Lu₄S₃O₄ (No. 38)
functional: r²SCAN
static dielectric constant: 18.1